First-principles data

Formula & System & Functional & Remark & Result \\
\hline
TaN(001)–amorphous SiO2–TaN(001) junction with O added at an areal density of 4.0 nm⁻² & O atom (bonded to 1 Si at 1.60 Å and 1 Ta at 1.88 Å with an angle of 176°; 3.1 Å from the defect's centre; 1.8 Å into the amorphous SiO2 from the electrode's outer plane) at O on N's site (in the electrode's outer plane) in a stack & LAK ΔSCF on r2SCAN geometries & atoms' shifts narrowly missed their lab check; one small model of the interface; the shift's zero is unsure by a few tenths of an eV & ΔEB(O 1s) relative to the mean EB 3 to 5.5 Å from the metal in amorphous SiO2 without the defect -1.57 eV \\
reaction SiH4* → SiH3* + H* on Si-terminated PtSi(011) (axes b < a < c) precovered with 3.8 CH2CHCH2 per nm² & in-plane cell area 1.58 nm² & rev-vdW-DF2 & this method missed its lab check on clean surfaces' barriers; the barrier may be too low, as DFT didn't follow the whole path & barrier height from the adsorbed reactant to the transition state 0.59 eV; activation barrier for the back reaction starting from separately adsorbed products 1.08 eV; ETS − E(gas-phase reactant) 0.32 eV \\